Simulation summary

Q: What does HSE06 hybrid DFT give for an O vacancy with added N near the interface of amorphous Al2O3 on amorphous InGaZnO4 (2.4 Å into the amorphous InGaZnO4 from interface 1) (remark: one site in one model; a nearby site is lower; a lower state of another sort isn't counted; a lower structure may be missing; includes a wider rearrangement of the stack; not checked against measurements)?
A: The binding energy (positive if bound) relative to a free N atom (Fermi level at the VBM of amorphous InGaZnO4) is 10.10 eV and the binding energy (positive if bound) relative to a free N atom (Fermi level at mid-gap of amorphous InGaZnO4) is 6.16 eV.

Task: estimate the HSE06 hybrid DFT result for a missing As atom with added N near the Al2O3-on-As-terminated-GaAs(001) interface (0.7 Å into the GaAs from interface 1, the upper As-terminated (001) face of GaAs against Al2O3) (remark: one site in one model; the defect moves or rebonds away from this site; includes a wider rearrangement of the stack; not checked against measurements).
Answer: binding energy (positive if bound) relative to a free N atom (charge +1 before and after) 6.69 eV, binding energy (positive if bound) relative to a free N atom (charge 0 before and after) 6.78 eV and binding energy (positive if bound) relative to a free N atom (Fermi level at the VBM of GaAs) 6.78 eV

Q: What does HISS give for an O vacancy with added N near the interface of amorphous ZrO2 on amorphous Al2O3 (0.1 Å into the amorphous Al2O3 from interface 1) (remark: one site in one model; a nearby site is lower; a lower state of another sort isn't counted; not checked against measurements)?
A: The binding energy (positive if bound) relative to a free N atom (charge 0 before and after) is 6.57 eV.